Calculated properties

- Ga$_3$In$_3$AsSb$_5$ (space group Cm, #8): LAK hole effective mass m$_h$* harmonically averaged over directions 0.060 m₀
- Th$_2$Se$_3$S$_3$ (space group Pm, #6): rVV10 hole effective mass m$_h$* harmonically averaged over directions 1.250 m₀, G$_{VRH}$ 15.70 GPa, Young's modulus (Voigt–Reuss–Hill average) 40.85 GPa, highest Γ-point phonon frequency of the simulation cell 364.8 cm^-1, mixing enthalpy with respect to P21/m ThSe$_3$ and P21/m ThS$_3$ 11.76 meV atom⁻¹, Poisson's ratio (Voigt–Reuss–Hill average) 0.301
- Pt$_2$ZrSe$_2$S$_4$, ultrathin sheet: r2SCAN hole effective mass m$_h$* harmonically averaged over directions 2.243 m₀, E$_{mix}$ (reference: Zr$_3$Se$_2$S$_4$ and Pt$_3$Se$_2$S$_4$ sheets of the same type) 71.97 meV atom⁻¹
- indium gallium aluminum phosphide (In$_2$Ga$_2$AlP$_5$) (space group R3m, #160): PBE hole effective mass m$_h$* harmonically averaged over directions 0.229 m₀, G$_{VRH}$ 39.92 GPa, Young's modulus (Voigt–Reuss–Hill average) 100.4 GPa, elastic stiffness coefficient c$_{11}$ 128.1 GPa, elastic stiffness coefficient c$_{12}$ 41.64 GPa
- Ge$_2$SSe (space group P2$_1$/m, #11): GLLB-SC hole effective mass m$_h$* harmonically averaged over directions 0.525 m₀
- lanthanum chromium tungsten oxide (La$_4$CrWO$_{12}$) (space group Amm2, #38): PBEsol+U (remark: doubtful) hole effective mass m$_h$* harmonically averaged over directions 2.181 m₀
- Cd$_3$ZnMg$_2$SSe$_5$ (space group P3m1, #156): PBEsol hole effective mass m$_h$* harmonically averaged over directions 0.307 m₀
- WMo3Te8 (space group Pmm2): r2SCAN (remark: doubtful) hole effective mass m$_h$* harmonically averaged over directions 1.371 m₀
- brucite (MgH$_2$O$_2$), ultrathin sheet, 3-layer slab: optB86b-vdW hole effective mass m$_h$* harmonically averaged over directions 1.019 m₀
- Al$_4$As$_3$Sb (space group R3m, #160): PBE hole effective mass m$_h$* harmonically averaged over directions 0.244 m₀, G$_{VRH}$ 36.15 GPa, Young's modulus (Voigt–Reuss–Hill average) 90.62 GPa, elastic stiffness coefficient c$_{11}$ 115.1 GPa, elastic stiffness coefficient c$_{12}$ 36.56 GPa
- MoWS$_3$Te (space group Pmn2$_1$, #31): GLLB-SC hole effective mass m$_h$* harmonically averaged over directions 0.855 m₀
- potassium rubidium tin oxide (KRbSn$_2$O$_3$) (space group R$\bar{3}$m, #166): LDA hole effective mass m$_h$* harmonically averaged over directions 0.157 m₀, G$_{VRH}$ 24.87 GPa, Young's modulus (Voigt–Reuss–Hill average) 59.95 GPa, elastic stiffness coefficient c$_{11}$ 89.27 GPa, elastic stiffness coefficient c$_{12}$ 26.25 GPa, elastic stiffness coefficient c$_{13}$ 7.21 GPa
- In$_3$Sb$_3$SeS$_8$ (space group Cm, #8): PBE+D3 (remark: doubtful) hole effective mass m$_h$* harmonically averaged over directions 0.940 m₀
- sodium silver oxide (Na$_3$AgO) (space group Pm$\bar{3}$m, #221): r2SCAN hole effective mass m$_h$* harmonically averaged over directions 0.332 m₀
- Cu2InGaO4 (space group P-3m1): PBEsol (remark: doubtful) hole effective mass m$_h$* harmonically averaged over directions 2.850 m₀
- Ga4P2SbAs (space group I-4): LDA hole effective mass m$_h$* harmonically averaged over directions 0.124 m₀, G$_{VRH}$ 47.21 GPa, Young's modulus (Voigt–Reuss–Hill average) 117.2 GPa, highest Γ-point phonon frequency of the simulation cell 367.3 cm^-1, mixing enthalpy with respect to I$\bar{4}$2d Ga$_2$PAs and I$\bar{4}$2d Ga$_2$PSb 11.27 meV atom⁻¹, Poisson's ratio (Voigt–Reuss–Hill average) 0.241
- orthorhombic In2AlGaP3As (space group Amm2): WC hole effective mass m$_h$* harmonically averaged over directions 0.164 m₀
- PtZrSn$_2$S$_4$Se$_4$, ultrathin sheet: LDA hole effective mass m$_h$* harmonically averaged over directions 0.430 m₀
- SnAl$_4$GeSi$_2$O$_{14}$ (space group Cm, #8): PBE+D3(BJ) (remark: doubtful) hole effective mass m$_h$* harmonically averaged over directions 2.587 m₀
- Sb4S3Se3 (space group Pm): LDA hole effective mass m$_h$* harmonically averaged over directions 0.541 m₀
- CdZnCs$_2$Cl$_3$Br$_3$ (space group P3m1, #156): PBE (remark: doubtful) hole effective mass m$_h$* harmonically averaged over directions 1.059 m₀
- Pb2ZrTiO6 (space group I4/m): r2SCAN hole effective mass m$_h$* harmonically averaged over directions 0.677 m₀, highest Γ-point phonon frequency of the simulation cell 797.1 cm^-1
- GaAl$_3$As$_3$Sb (space group Pm, #6): LDA (remark: doubtful) hole effective mass m$_h$* harmonically averaged over directions 0.340 m₀
- hafnium tin selenide (HfSnSe$_4$) (space group C2, #5): PBE (remark: doubtful) hole effective mass m$_h$* harmonically averaged over directions 0.640 m₀
- NaLiTaNbO6 (space group C2): PBE hole effective mass m$_h$* harmonically averaged over directions 2.093 m₀
- WTeSe (space group C2/m, #12): rev-vdW-DF2 hole effective mass m$_h$* harmonically averaged over directions 1.065 m₀
- ScSbSe$_2$Te (space group R3m, #160), ultrathin sheet, 1-layer: PBE+D3(BJ) hole effective mass m$_h$* harmonically averaged over directions 0.213 m₀
- indium gallium aluminum nitride (In$_2$Ga$_3$AlN$_6$) (space group Pm, #6): mBJ (remark: doubtful) hole effective mass m$_h$* harmonically averaged over directions 0.577 m₀
- monoclinic Cd6TeSSe4 (space group Cm): r2SCAN hole effective mass m$_h$* harmonically averaged over directions 0.312 m₀, mixing enthalpy with respect to Cmc21 Cd$_3$SSe$_2$ and Cmc21 Cd$_3$TeSe$_2$ 2.942 meV atom⁻¹
- β-InSe (space group P63/mmc), sheet, 2 layers: PBEsol+D3 (remark: doubtful) hole effective mass m$_h$* harmonically averaged over directions 1.632 m₀
- K2NaLiTa4O12 (space group Amm2): PW91 (remark: doubtful) hole effective mass m$_h$* harmonically averaged over directions 1.731 m₀
- CdMg$_5$Se$_4$S$_2$ (space group Cm, #8): PBEsol hole effective mass m$_h$* harmonically averaged over directions 0.563 m₀, mixing enthalpy with respect to Cmc21 Cd$_3$Se$_2$S and Cmc21 Mg$_3$Se$_2$S 4.382 meV atom⁻¹